La2YC3O9F3 [Amm2]; r2SCAN+D3(BJ)-ATM (remark: doubtful: the cell and its end members may not have kept one structure); ΔH_mix relative to LaCO3F (P-62m) and YCO3F (P-62m): 7.203 meV per atom